First-principles data

We ran r²SCAN+U on NiRhO4 (I41md) and found that its site moments (Ni) is 1.15 μB and its site moments (Rh) is -0.08 μB. When Rb2MnI2Cl4 (I4/mmm) is calculated with r²SCAN+U+rVV10, the site moments (Mn) is 3.61 μB, the site moments (I) is -0.25 μB and the site moments (Cl) is -0.06 μB. We ran r²SCAN+U+rVV10 on monoclinic CsV2Cl6 (cesium vanadium chloride) (C2/m) and found that its site moments (V) is 2.15 μB. We ran r2SCAN on monoclinic Ac5NpN6 (actinium neptunium nitride) (C2/m) and found that its site moments (Np) is 2.28 μB. We ran r²SCAN+U on monoclinic Ba2CaCoFe2F14 (C2/c) and found that its site moments (Co) is -2.61 μB and its site moments (Fe) is 4.05 μB. We ran r2SCAN on tetragonal MnFe4IrSi2 (manganese iron iridium silicide) (P-4m2) and found that its site moments (Mn) is 2.65 μB, its site moments (Ir) is 0.14 μB and its site moments (Si) is -0.08 μB. We ran r2SCAN on triclinic Pd-Pt-Au compound Pd6Pt2Au3 (P-1) and found that its site moments (Pt) is 0.36 μB. When trigonal Co-Ni compound Co7Ni2 (P-31m) is calculated with r2SCAN, the site moments (Ni) is 0.73 μB. We ran r²SCAN+rVV10 on trigonal KGaPaBr6 (potassium gallium protactinium bromide) (P-31c) and found that its site moments (Pa) is 0.97 μB. When Ag6ReBr12 (R-3) is calculated with r²SCAN+rVV10, the site moments (Ag) is -0.09 μB and the site moments (Re) is 1.58 μB. When monoclinic Cs3K2OsO6 (cesium potassium osmium oxide) (C2/m) is calculated with r2SCAN, the site moments (Os) is 0.43 μB. When monoclinic NaTl2CeBr6 (sodium thallium cerium bromide) (P21/c) is calculated with r²SCAN+U, the site moments (Ce) is 1.01 μB. When tetragonal Ba2La2Sb2O (I4/mmm) is calculated with r²SCAN+rVV10, the site moments (La) is 0.03 μB. When rhombohedral Rb4AcU3Te8 (rubidium actinium uranium telluride) (R-3m) is calculated with r²SCAN+rVV10, the site moments (U) is 2.85 μB. When rhombohedral Pu-Rh-Ga compound Pu2Rh3Ga (R-3m) is calculated with r2SCAN, the site moments (Pu) is 4.80 μB and the site moments (Rh) is -0.17 μB. We ran r2SCAN on tetragonal Y-Zn-Al compound Y5Zn2Al (I4/mcm) and found that its site moments (Al) is 0.04 μB.